First-principles data

[r²SCAN] Sc2YLuO6 (Pmn2_1, No. 31): density = 6.19 g/cm3, E_hull (compound itself excluded from the hull) = 30 meV/atom, cohesion energy = 7.19 eV per atom
[r²SCAN] lithium hydrosulfide (I222, No. 23): density = 1.39 g/cm3, cohesion energy = 3.14 eV per atom [experiment: LiHS (P42/mmc): density = 1.38 g/cm³]
[r2SCAN+rVV10] GaInF4 (P4/mbm, No. 127): density = 5.02 g/cm3, E_hull (compound itself excluded from the hull) = 36 meV/atom, cohesion energy = 4.10 eV per atom
[r2SCAN+rVV10] Ta2Ag2SrO7 (I4/mmm, No. 139): density = 7.83 g/cm3, E_hull (compound itself excluded from the hull) = 60 meV/atom, cohesion energy = 6.23 eV per atom
[r2SCAN+U] Cr3O6H2 (Cm, No. 8): density = 4.45 g/cm3
[r²SCAN] PdRuSb6 (C2/m, No. 12): density = 7.58 g/cm3, E_hull (compound itself excluded from the hull) = -48 meV/atom, cohesion energy = 3.49 eV per atom, DOS at the Fermi level = 0.01 per eV per atom
[r2SCAN+rVV10] MgMoO6Se (P2_1, No. 4): density = 4.43 g/cm3, E_hull (compound itself excluded from the hull) = 46 meV/atom, cohesion energy = 4.98 eV per atom
[r²SCAN] ZnCuBS3 (Cc, No. 9): density = 4.13 g/cm3, E_hull (compound itself excluded from the hull) = 37 meV/atom, cohesion energy = 3.99 eV per atom
[r²SCAN] Ga2Ru3Ge3 (P-4n2, No. 118): density = 9.25 g/cm3, cohesion energy = 4.88 eV per atom
[r²SCAN] FeSr2H5 (I4/mmm, No. 139): density = 3.89 g/cm3, E_hull (compound itself excluded from the hull) = 127 meV/atom, cohesion energy = 2.94 eV per atom, DOS at the Fermi level = 0.12 per eV per atom
[r2SCAN+D4] Cl4O2Br2 (C2/m, No. 12): density = 2.67 g/cm3, E_hull (compound itself excluded from the hull) = 243 meV/atom
[r2SCAN+U] chromium tetrafluoride (I4_1md, No. 109): density = 3.56 g/cm3, E_hull (compound itself excluded from the hull) = 10 meV/atom [experiment: CrF4 (amorphous): density = 2.89 g/cm³]
[PBE] potassium perchlorate (P-4, No. 81): density = 2.25 g/cm3, E_hull (compound itself excluded from the hull) = 49 meV/atom, cohesion energy = 3.08 eV per atom [experiment: KClO4 (Pnma): density = 2.527 g/cm³ (291 K)]
[r2SCAN+U+rVV10] MoHfI2Br5 (Pc, No. 7): density = 4.69 g/cm3
[r²SCAN] AuPtCa2 (P4/mmm, No. 123): density = 8.84 g/cm3, cohesion energy = 4.21 eV per atom, DOS at the Fermi level = 0.448 per eV per atom
[r2SCAN+U] Nb3Fe3Mn4O20 (Cmmm, No. 65): density = 5.27 g/cm3
[r²SCAN] Fe2CuCsS4 (Cm, No. 8): density = 3.23 g/cm3, E_hull (compound itself excluded from the hull) = 56 meV/atom, cohesion energy = 3.98 eV per atom
[r2SCAN+rVV10] K2MnPdI6 (P21/c): density = 4.65 g/cm3, E_hull (compound itself excluded from the hull) = 62 meV/atom, cohesion energy = 2.79 eV per atom
[PBEsol] Ni20Mg2B7 (Fm-3m, No. 225): density = 7.76 g/cm3, DOS at the Fermi level = 0.28 per eV per atom
[PBE] Na3As-type sodium antimonide: density = 2.66 g/cm3, E_hull (compound itself excluded from the hull) = -72 meV/atom, cohesion energy = 1.93 eV per atom [experiment: density = 2.67 g/cm³ (hexagonal, calculated density)]
[r²SCAN] K2RuSbO6 (P23): density = 4.54 g/cm3, cohesion energy = 4.34 eV per atom
[r²SCAN] TaK2Br6 (I4/mmm, No. 139): density = 4.18 g/cm3, cohesion energy = 3.43 eV per atom
[r2SCAN+D4] Se6Br3Cl (P1, No. 1): density = 4.25 g/cm3, E_hull (compound itself excluded from the hull) = 20 meV/atom
[r2SCAN+U+rVV10] CrRbCl3 (C2/c, No. 15): density = 3.12 g/cm3, E_hull (compound itself excluded from the hull) = -10 meV/atom
[r2SCAN+rVV10] RhAl3O6 (R3, No. 146): density = 5.17 g/cm3, E_hull (compound itself excluded from the hull) = 44 meV/atom, cohesion energy = 6.13 eV per atom
[r²SCAN] ilmenite-type manganese metastannate: density = 6.12 g/cm3, E_hull (compound itself excluded from the hull) = 33 meV/atom, cohesion energy = 4.88 eV per atom
[r²SCAN] Hg2CuTlTe4 (I-4, No. 82): density = 7.33 g/cm3, cohesion energy = 2.18 eV per atom, DOS at the Fermi level = 0.02 per eV per atom
[r²SCAN] BiZnZr (P4/nmm, No. 129): density = 8.81 g/cm3, E_hull (compound itself excluded from the hull) = 259 meV/atom, cohesion energy = 3.26 eV per atom, DOS at the Fermi level = 0.80 per eV per atom
[r2SCAN+rVV10] Ge2Te3 (Fdd2, No. 43): density = 5.04 g/cm3, E_hull (compound itself excluded from the hull) = 11 meV/atom, cohesion energy = 3.17 eV per atom
[PBE] IrNbSb (F-43m, No. 216): density = 11.07 g/cm3, E_hull (compound itself excluded from the hull) = 120 meV/atom, cohesion energy = 5.98 eV per atom, DOS at the Fermi level = 1.22 per eV per atom
[r²SCAN] PdSrB2O5 (C2, No. 5): density = 4.32 g/cm3, E_hull (compound itself excluded from the hull) = 120 meV/atom, cohesion energy = 5.89 eV per atom
[r²SCAN] Zr3O (R-3c): density = 6.69 g/cm3, E_hull (compound itself excluded from the hull) = -13 meV/atom, cohesion energy = 6.50 eV per atom, DOS at the Fermi level = 0.34 per eV per atom